Calculated properties

amorphous In-Ga-Zn-O (In:Ga:Zn = 1:1:2), Ga atom (bonded to 4 O; 3.18 Å from the defect) at an O vacancy holding one H (charge -1; as H on metal; the missing O was bonded to 1 In, 1 Ga and 1 Zn; nearest metals Ga at 1.7 Å, In at 2.2 Å, Zn at 2.4 Å, Zn at 3.1 Å and Zn at 3.2 Å) | r2SCAN (remark: such values missed their lab check; a learned potential made the glass; it may ionize in a larger cell; metals trap two of the electrons, and in HSE06 such forms are almost never as stable as charge +1) | nuclear quadrupole coupling constant C_Q of ⁷¹Ga -15.1 MHz | electric field gradient asymmetry parameter 0.65
aqueous cleavage of the Si-O bond of Si(OH)3-OPO(OH)2 (a cluster model of phosphosilicate glass) by two HF, 1 M pre-complexed etchant, +3 explicit H2O, associative route | r2SCAN-D4/SMD//B3LYP-D4 (remark: this method missed its lab check) | ΔG‡(25 °C, largest rise from reactants or any earlier minimum) 28.4 kJ/mol | log10(k_Eyring/s⁻¹) per bond at 25 °C with 1 mol/L pre-associated etchant 7.8
amorphous In-Ga mixed oxide with a molar In-to-Ga ratio of 1:1, In atom (bonded to 6 O; 3.35 Å from the defect) at interstitial H (charge -1; as a hydroxyl; nearest metals Ga at 2.3 Å, Ga at 2.6 Å, In at 2.6 Å, Ga at 2.6 Å and In at 2.7 Å) | HSE06 on r2SCAN geometries (remark: such values missed their lab check, which had only other elements; a learned potential made the glass; metals trap two of the electrons, and in HSE06 such forms are almost never as stable as charge +1; includes a lasting rearrangement of the glass) | ¹¹⁵In C_Q -131 MHz
2×1 reconstruction of the clean Ge(001) surface, reaction GeH4(g) → GeH3* + H* (dissociative adsorption; GeH3 goes to the B atom and H to the Ge atom) at the two atoms of one dimer (bare Ge and bare B), A = 2.56 nm² per surface cell | HSE06-D3(BJ)//r2SCAN+rVV10 (remark: r2SCAN+rVV10 missed its lab check on barriers; a barrierless path may exist; one fragment hasn't reached its own site; other bonds change too; the saddle may be that of another motion) | reverse barrier 1.00 eV
pristine Pt(111), As atom (bonded to 3 Pt of the surface) of reacted AsH3 (split into As (on Pt) and 3 × H (on Pt)), coverage = 0.94/nm2 | r2SCAN on r2SCAN+rVV10 geometries (remark: other products may be lower) | ground-state Bader charge of As 0.53 e | QTAIM charge of As in the presence of the core hole, including the hole's charge 0.14 e | Bader electrons gained by the adsorbate upon core-hole creation (overestimates the charge transfer) 1.38
zinc blende GaP, Ga-on-P antisite, charge 0, spin 1, about C3v symmetry, nucleus: P with 4 Ga at 2.36 to 2.37 Å, 3.86 Å from the atom with the most spin, mean of 6 alike | PBEsol on HSE06 geometries (remark: the ground state is unsure) | site spin magnetisation (Voronoi-cell integration) 0.066 electrons
amorphous In-Zn mixed oxide with a molar In-to-Zn ratio of 1:5, O atom (bonded to 4 Zn; 3.49 Å from the defect) at two interstitial H from a split H2 (charge 0; as one H on metal and a hydroxyl; the metals nearest to either H are Zn at 1.6 Å, Zn at 2.4 Å, Zn at 2.5 Å, In at 2.6 Å and In at 2.7 Å) | r2SCAN (remark: not checked against measurements; a learned potential made the glass; includes a lasting rearrangement of the glass; with the core hole its sign may differ) | initial-state O 1s core-level binding energy shift relative to the O average in the defect-free film 0.17 eV | initial-state O 1s core-level binding energy shift relative to the same atom in the defect-free structure 0.36 eV
h-BN in P63/mmc, C on N's site next to C on N's site, at the measured lattice, charge +1, spin 1/2, about C2v symmetry, nucleus: C with 3 B at 1.51 to 1.54 Å, part of the defect and with the most spin, mean of 2 alike | PBEsol on HSE06 geometries | isotropic ¹³C hyperfine coupling constant 8.31 MHz | ¹³C anisotropic hyperfine parameter b (A∥ = a + 2b) 16.5 MHz | site spin magnetisation (Voronoi-cell integration) 0.186 electrons
RhH(PF3)4(ads) on CO-precovered Rh(111) with a CO areal density of 5.7 × 10^14 cm⁻², in-plane cell area 1.57 nm² | optB88-vdW//rev-vdW-DF2 (remark: the same calculation in rev-vdW-DF2 missed its lab check on clean surfaces) | energy of adsorption (negative = exothermic) -1.36 eV
Ni2Al3 in P-3m1, suspended (11-20)-oriented film, 0.2 nm in thickness,, 1 monolayer | r2SCAN | electronic density of states at the Fermi energy, N(EF) 0.814 states/(eV atom)
NH-terminated TiN(111) with NH at every N site of the next layer, reaction N-H* + TiI4 → N-TiI3* + HI (first ligand exchange), A = 0.93 nm² per surface cell | rev-vdW-DF2//r2SCAN+rVV10 (remark: r2SCAN+rVV10 missed its lab check on barriers; a higher saddle may lie on the way; crowded by its periodic images; no saddle was found; the path ends above the lowest product, and the step's own rise may be far lower) | maximum uphill energy along the full pathway through desorption, from any state to any later one 1.07 eV
one tin atom incorporated on the silicon sublattice of NiSi at 5.0 Å below the Ni/Si-terminated (010) face, shortest axis b, longest axis c | BEEF-vdW on rescaled rev-vdW-DF2 geometries (remark: the same calculation in rev-vdW-DF2 missed its lab check on pure metals) | formation energy of substitutional Sn on the Si site (relative to bulk solid α-Sn and Si) 1.39 eV
pristine Cu(110), ordered monolayer of the amine C4H11N (R-NH2 → RNH2*, R = butyl), 4.46 molecules/nm², 2 per cell | rev-vdW-DF2 (remark: this kind of calculation missed its lab check) | monolayer thickness (top atom of the uncoated surface to top atom of the molecules, excluding H) 6.3 Å
amorphous In-Ga-Zn-O (In:Ga:Zn = 10:1:1), In atom (bonded to 5 O and 1 H; to 5 O without the defect; 2.31 Å from the defect) at an O vacancy holding two H (charge 0; as two H on metals; the missing O was bonded to 2 In and 1 Ga; nearest metals In at 1.8 Å, In at 2.1 Å, Ga at 2.9 Å, In at 3.2 Å and In at 3.5 Å) | LAK on r2SCAN geometries (remark: such values missed their lab check, which had only other elements; a learned potential made the glass) | ¹¹⁵In C_Q -188 MHz
bare rutile TiO2(110), surface Ti atom (bonded to 5 O, and to N of the adsorbate; 1.2 Å below the adsorbate-free surface's top heavy atom; one of 2 alike) beside the adsorbed product of the step N2H4 → NHNH2* + H* (N2H4 dissociates at a bond to H), coverage 0.87 per nm² | HSE06 ΔSCF on r2SCAN+rVV10 geometries (remark: the product may have lower forms; less sure for a transition metal in a compound) | ΔEB(Ti 2p3/2) relative to the substrate line -0.21 eV
reduced-density amorphous InGaZnO4 (ρ = 4.75 g cm⁻³), O atom (neighbours Ga at 1.84 Å (which has 4 O), In at 2.11 Å (6 O), In at 2.20 Å (5 O)), pristine structure from quench run 7, 1 eV line broadening, absolute energy scale set by the measured peak of ZnO | LAK with a full core hole on r2SCAN geometries (remark: such values missed their lab check; a learned potential made the glass) | E_onset (O K-edge, σ = 0.25 Mb) 531.82 eV | centre of gravity of the oxygen K-edge X-ray absorption spectrum over 528–548 eV 538.30 eV | energy position of peak 1 of 3 in the O K-edge X-ray absorption near-edge structure 533.4 eV | energy of the 2nd of 3 peaks in the O K-edge XANES 537.5 eV | energy of the 3rd of 3 absorption maxima at the oxygen K edge 544.0 eV